[r2SCAN+rVV10] bare TiN(100), reaction [C6H6N]* + SiH2I2 → I* + [C6H6N]SiH2I* at a full inhibitor layer of aniline (bound by aniline → C6H6N* + ½ H2; 4.5 per nm²), less one molecule per cell,, 1.78 nm² cell: Bader charge of the reacting Ti atom at the transition state = 1.87 e, Bader charge of the reacting N atom at the transition state = -1.25 e, Bader charge of the reacting Si atom at the transition state = 2.41 e, Bader charge of the reacting I atom at the transition state = -0.50 e